crystal; case; functional; remark; free-surface segregation energy from an interstitial site in bulk NiSi2 (negative if bound) (solute on the SiC fracture surface) [eV]
interfacial carbon interstitial in coincidence-matched NiSi2(111)/3C-SiC(111) with Si termination on both slabs; one solute atom per 1.13 nm², matched at 9:13 surface cells, rotated by 13.9°, SiC strained by 2.9% and 2.9%; r2SCAN; "not checked against measurements; an idealized interface, with no sites tried inside the SiC; the conductor would break within itself first; includes a transfer of charge that parted faces wouldn't have"; -2.50